At the PBEsol level, monoclinic (P21/c) ZrO2 with Ga on 6.25% of the cation sites and compensating vacancies on 1.56% of the O sites (stress-free, one quasi-random Zr30Ga2O63 cell) (remark: not checked against measurements) shows an energy relative to the polar Pca21 phase of -45.5 meV per formula unit.

According to transition-state theory on ωB97M-V//PBE0-D3(BJ), the gas-phase reaction NbBr5 + NH3 → NbBr4(NH2) + HBr (remark: not checked against measurements; the barrier from the reactants' complex may be much higher) has a log10 of the rate per molecule in s⁻¹ under 100 Pa of the co-reactant (200 °C) of -1.7, a log10 of the rate per molecule in s⁻¹ under 100 Pa of the co-reactant (300 °C) of -1.0 and a log10 of the rate per molecule in s⁻¹ under 100 Pa of the co-reactant (400 °C) of -0.5.

At the ωB97M-V/SMD//B3LYP-D4 level, H3PO4-mediated aqueous Si–N bond hydrolysis in the Si(OSiH3)2(NH2)-NHSiH3 cluster model of SiO_xN_y (explicit solvation by 3 further H2O, 1 mol dm⁻³ etchant, by an associative mechanism) (remark: this method missed its lab check) shows an electronic energy of the product complex relative to the separated reactants of -115.5 kJ/mol.

According to r2SCAN, a Zn atom (bonded to 4 O; 2.43 Å from the defect) at interstitial H (charge +1; as a hydroxyl; nearest metals Zn at 2.4 Å, In at 2.6 Å, In at 2.9 Å, In at 3.1 Å and Ga at 3.2 Å) in amorphous InGaZnO4 of low density (5.24 g/cm³) (remark: not checked against measurements; a learned potential made the glass; without the cell's charged background, about 0.2 eV higher per unit of positive charge; with the core hole its sign may differ) has an initial-state Zn 1s binding-energy shift (relative to its element's mean in the defect-free film) of 0.55 eV and an initial-state Zn 1s binding-energy shift (relative to the same atom without the defect) of 0.44 eV.

At the HSE06 + a hydrogenic model with r2SCAN's band mass level, Na on Ge's site in alpha-GeTe in R3m (remark: spin-orbit coupling matters here, and is left out; this method missed its lab check) shows a transition level above valence band (0/-1) of 0.00 eV and a transition level below conduction band (0/-1) of 0.73 eV.

At the optB88-vdW//rev-vdW-DF2 level, an ε-TaN(10-11) slab with a layer of O adatoms on its N-terminated surface (supercell area of 1.12 nm²) (remark: not checked against measurements; the surface itself rearranges; lies above a mixture of thinner and denser layers in rev-vdW-DF2) shows a mean formation energy per adsorbate (14.3 per nm², against O2(g)) of -3.19 eV.

At the PBEsol ΔSCF on r2SCAN+rVV10 geometries level, a surface Ir atom (bonded to 9 Ir, and to N of the adsorbate; 1.2 Å below the adsorbate-free surface's top heavy atom) beside intact adsorbed NH2 on Ir(111), with a quarter layer of O in fcc hollows (2×2) (coverage 0.98 per nm²) shows a core-level Ir 4f7/2 binding energy (from the Fermi level, calibrated to one measured line) of 60.55 eV and a core-level Ir 4f7/2 binding-energy shift (relative to the substrate's own line) of -0.26 eV.

According to r2SCAN+rVV10, the reaction CH3* → CH2* + H* (decomposition of an adsorbed fragment; the group's H moves to a surface Si atom that is two bonds from its site) at two neighbouring atoms of a step's edge (Si-CH3 and bare Si) on H-covered 4H-SiC(000-1) with bilayer steps, apart from the reacting sites (2.62 nm² supercell) has a Bader charge of the reacting Si atom at the transition state of 2.55 e, a Bader charge of the reacting C atom at the transition state of -0.82 e and a Bader charge of the reacting H atom at the transition state of -0.36 e.

At the binary-encounter-Bethe (BEB) theory on Hartree-Fock orbitals with an ωB97M-V threshold level, gaseous AlOCl2 (name: dichlorooxoaluminium) (remark: not checked against measurements) shows an electron-impact ionization rate coefficient (Maxwellian electrons, kT = 2 eV) of 9.3e-17 m³/s, an electron-impact ionization rate coefficient (Maxwellian electrons, kT = 3 eV) of 1.1e-15 m³/s, an electron-impact ionization rate coefficient (Maxwellian electrons, kT = 5 eV) of 9.6e-15 m³/s and an electron-impact ionization rate coefficient (Maxwellian electrons, kT = 10 eV) of 5.8e-14 m³/s.

At the r2SCAN+rVV10 level, a free-standing (010) film of 6 cation layers cut from polar orthorhombic (Pca21) ZrO2 (polar axis c, with 4 H2O taken up on each face per 27 Å² cell) (remark: not checked against measurements; some molecules are loosely bound and turn easily; sensitive to the arrangement of H) shows a magnitude of the difference between its faces' vacuum levels of 1.46 eV and a change in ionisation energy from the bare film (from the bulk band edge, mean of both faces) of -0.64 eV.

At the ωB97M-V//ωB97X-D3(BJ) level, the gas-phase dissociative ionization e⁻ + AcOnBu → CH3CH2CH2CH2O⁺ (rearranged) + CH3CO + 2 e⁻ (parent molecule: butyl acetate) shows a thermochemical threshold energy at 0 K of 10.23 eV.

According to transition-state theory on rev-vdW-DF2//r2SCAN+rVV10, the reaction [C4H9O3P]H* + RuO4 → [C4H9O3P]ORuO2(OH)* at a full inhibitor layer of butylphosphonic acid (bound by BuPO3H2 + OH* → PC4H10O3* + H2O; 0.7 per nm²) on methylated amorphous SiO2 with 2.8 Si-CH3/nm² and 1.4 OH/nm² (model of SiOCH) (1.45 nm² periodic slab, gas held at 10 Pa) (remark: not checked against measurements; one patch of a glass that a learned potential made; the slab may have a lower form; with estimated vibrations) has a Arrhenius activation energy of the reaction from the adsorbed state (250 °C) of 0.83 eV, a log10 of the rate constant of the reaction from the adsorbed state in s⁻¹ (250 °C) of 4.4, a log10 of the reverse rate constant in s⁻¹ (250 °C) of -2.0 and a log10 of the reaction probability per collision (250 °C) of -9.0.

According to RPBE//rev-vdW-DF2, CH3C adlayer/β-Mo2N(001) (Mo/N-terminated) (supercell area of 1.08 nm²) (remark: not checked against measurements) has a mean formation energy per adsorbate (7.4 per nm², against CH4(g) and H2(g)) of 2.68 eV, a mean formation energy per adsorbate (8.3 per nm², against CH4(g) and H2(g)) of 2.87 eV and a mean formation energy per adsorbate (9.3 per nm², against CH4(g) and H2(g)) of 3.00 eV.

According to r2SCAN+rVV10, a single CO2 molecule on a free-standing nanoporous h-BN monolayer (one N and its three nearest neighbours removed, 6 pore-edge atoms substituted by O) (transition-state structure for through-plane transport) (remark: within the noise) has a harmonic wavenumber of the guest with the sheet held still (7th highest mode, negative if imaginary) of -8 cm-1, a harmonic wavenumber of the guest with the sheet held still (8th highest mode, negative if imaginary) of -44 cm-1 and an imaginary wavenumber along the path with the sheet held still of 83 cm-1.

At the RPBE level, the L12 Al3Sc Σ5 (310)[001] symmetric tilt boundary with P replacing Sc (0.95 solutes per nm² of boundary) (remark: not checked against measurements) shows a segregation energy from the same sort of site in bulk Al3Sc (negative if bound) (most stable site) of -1.36 eV.

According to r2SCAN, the Σ3 (55-1)/(117)[1-10] asymmetric tilt grain boundary in CsCl-type RhAl has a radius of the largest interstitial hole, to the nearest nucleus of 2.09 Å.

According to rev-vdW-DF2, the Br-transfer step from adsorbed MoOBr2 to the Mo(111) surface, MoOBr2* → MoOBr* + Br* (remark: this method missed its lab check; the saddle has no imaginary mode on a rigid slab) has an activation barrier from the adsorbed reactant of 0.13 eV.

At the r2SCAN+rVV10 level, the reaction Ru(EtCp)(NC4H4) → Ru(EtCp)* + NC4H4* (Ru(EtCp)(NC4H4) = (ethylcyclopentadienyl)(pyrrolyl)ruthenium) at a full inhibitor layer of butanethiol (bound by BuSH → C4H9S* + ½ H2; 5.7 per nm²) on clean (0001) surface of ruthenium (surface cell area 1.57 nm²) (remark: not checked against measurements; from a constrained structure, not a true saddle; the inhibitors move aside, over an unknown barrier) shows a transition-state energy (relative to the separated reactants) of 5.23 eV, an activation barrier (from the adsorbed state) of 5.74 eV and a shift of the transition-state energy by the inhibitor (inhibited less uninhibited surface, each at its best site) of 8.82 eV.

At the RPBE at r2SCAN's lattice level, the H interstitial in monoclinic Ga2O3 (Cs geometry, charge q = +1) shows a bond length H-O (at the defect) of 1.072 Å and a distance H···O (to the nearest acceptor that the defect's H faces) of 1.413 Å.

According to PBEsol, the band of the bend of OH bonded to three Zn (the lower in wavenumber of 2 such; one mode per cell) on OH-terminated wurtzite ZnO(0001) (5.6 bridging OH nm⁻²) (1.1 nm² surface cell) (remark: not checked against measurements; the slab has an unscreened polarization field; rough, from few k-points) has an infrared intensity (per cell, summed over both in-plane directions) of 840 km/mol.

At the PBEsol level, randomly placed Al vacancies in Re2Al in I4/mmm (6.2 per 100 lattice sites, or 19% of the Al sites) (remark: a cell changed shape, which a film might not allow) shows a root-mean-square displacement of the atoms from their lattice sites of 0.08 Å and a largest principal strain against the perfect crystal at equal volume (in any cell, uncertain by up to 2 points) of 3.5 %.

According to B2GP-PLYP-D3(BJ)//ωB97X-D3(BJ), the formation of AlBr3⁻ and neutral AlBr3 by DEA to gaseous [AlBr3]2 (remark: not checked against measurements) has a thermochemical threshold energy at 0 K of -0.19 eV.

At the r2SCAN on HSE06 geometries level, substitutional F in diamond (C) (charge +2, spin 1/2, about C3v symmetry, nucleus: C with 4 C at 1.47 to 1.57 Å, 1.47 Å from the atom with the most spin, mean of 3 alike) shows a net spin on the atom (in its Voronoi cell) of -0.007 electrons.

At the r2SCAN+rVV10 level, a substrate-free film of 8 cation layers cut parallel to (10-10) from a wurtzite-type GaN crystal (P63mc) (no adsorbates) (remark: this method missed its lab check) shows a change from the bulk in the spacing between cation layers 1 and 2 (counted from the surface, mean of both faces) of -2.7 %, a change from the bulk in the spacing between cation layers 2 and 3 (counted from the surface, mean of both faces) of -0.5 %, a change from the bulk in the spacing between cation layers 3 and 4 (counted from the surface, mean of both faces) of -0.2 % and a change from the bulk in the spacing between cation layers 4 and 5 (counted from the surface, mean of both faces) of -0.2 %.

According to r2SCAN+rVV10, the reaction In(CH3)2* → InCH3* + CH3* (decomposition of an adsorbed fragment; the group's CH3 moves to a surface Si atom that is three or more bonds from its site, and its In atom bonds to a surface Si atom that is two bonds from its site) at the two atoms of one dimer (Si-In(CH3)2 and Si-CH3) on otherwise clean Si(001)-2×1 (2.36 nm² cell) (remark: the path was followed in a higher electronic state; the surface rearranged as it relaxed) has a length of the new C-Si bond in the product of 1.88 Å and a length of the new In-Si bond in the product of 2.66 Å.

At the LDA level, a (110) superlattice of rutile TiO2 and GeO2 (2 and 2 cation planes in turn, stress-free, space group Pmma, the ideal rutile cell's axes a ≤ b) (remark: the same calculation in PBEsol on the r2SCAN+rVV10 structure missed its lab check) shows an optical permittivity along a of 5.66, an optical permittivity along b of 5.66 and an optical permittivity along c of 6.75.

At the r2SCAN+rVV10 level, polar orthorhombic (Pca21) ZrO2 with Al on 6.25% of the cation sites and compensating vacancies on 1.56% of the O sites ((111) film at 0% biaxial strain, one quasi-random Zr30Al2O63 cell, single domain, axis 1 the long one and 3 along the polarization as counted from fluorite) (remark: functionals disagree widely) shows a clamped-ion piezoelectric constant e33 of 0.55 C/m² and an internal-strain part of the piezoelectric constant e33 of -2.07 C/m².

At the HSE06 level, an O vacancy near the interface of Hf0.5Zr0.5O2/SiO2 on the (001) surface of Si (0.4 Å into the amorphous SiO2 from interface 3, the second interface of SiO2 with Hf0.5Zr0.5O2, at a site bonded to 1 Hf + 1 Si + 1 Zr) (remark: one site in one model; one charge is only metastable; not converged with the cell's size; this method missed its lab check) shows a transition level above valence band of Si (+1/0) of -1.23 eV, a transition level below conduction band of Si (+1/0) of 2.36 eV, a transition level above valence band of amorphous Hf0.5Zr0.5O2 (+1/0) of 2.06 eV, a transition level below conduction band of amorphous Hf0.5Zr0.5O2 (+1/0) of 3.25 eV, a transition level above valence band of amorphous SiO2 (+1/0) of 2.62 eV and a transition level below conduction band of amorphous SiO2 (+1/0) of 4.85 eV.

At the harmonic transition-state theory on RPBE//rev-vdW-DF2 level, the reaction SiF3N(CH3)2* → N(CH3)2* + SiF3* on Co/Si-terminated CoSi(100) (remark: the saddle is mainly another motion than the bond's breaking) shows a log10 of the reaction probability per collision from the gas (300 °C) of -14.4.

According to HSE06 on r2SCAN geometries, an O atom (bonded to 1 In and 3 Zn at 2.01 to 2.12 Å) in amorphous In-Ga-Zn-O (In:Ga:Zn = 1:3:2) (quenched structure 4, no defects) (remark: such values missed their lab check; a learned potential made the glass) has a quadrupole coupling C_Q of ¹⁷O of -3.40 MHz.

According to transition-state theory with Eckart tunneling on PW6B95-D3(BJ)//ωB97X-D3(BJ), the gas-phase ligand exchange Cu(iPr-amd) + AlCl3 → CuCl + Al(iPr-amd)Cl2 (iPr-amd: N,N'-diisopropylacetamidinate) (remark: not checked against measurements; in ωB97M-V at 300 °C it's limited by collisions, so only an upper bound; overstated, as the saddle lies below the reactants; the pair may be trapped as a complex) has a log10 of the rate constant in cm³ molecule⁻¹ s⁻¹ (100 °C, high-pressure limit) of -9.6, a log10 of the rate constant in cm³ molecule⁻¹ s⁻¹ (200 °C, high-pressure limit) of -9.6, a log10 of the rate constant in cm³ molecule⁻¹ s⁻¹ (300 °C, high-pressure limit) of -9.5 and a log10 of the rate constant in cm³ molecule⁻¹ s⁻¹ (400 °C, high-pressure limit) of -9.5.

According to PBE0-D3(BJ) on r2SCAN+rVV10 geometries, the reaction Si-N + NH3 → Si-NH2 + H-N of one molecule with one Si-N bond in amorphous SiOCN (hydrogen content 11 at.%, cell composition Si40O40N18C10H14) (one representative bond, length 1.77 Å, reacting Si center with 1 O and 3 N neighbors, departing N with 3 Si at 119° and 122° relative to the bond) (remark: the glass is a bond-switching model) has a theoretical gap of the cell at Γ (before the molecule comes) of 6.46 eV, a theoretical gap of the cell at Γ (with the molecule beside it, before it reacts) of 6.54 eV and a theoretical gap of the cell at Γ (in the product) of 6.26 eV.